r²SCAN run on B6O (R-3m, no. 166) finished: ΔH_f = -0.75 eV atom⁻¹
r²SCAN+U run on La2MgNiO6 (C2/m) finished: ΔH_f = -2.83 eV atom⁻¹
r²SCAN run on Li3Sr3Cd (Imm2) finished: ΔH_f = -0.08 eV atom⁻¹
r²SCAN run on C15 LuFe2 (Fd-3m) finished: ΔH_f = -0.06 eV atom⁻¹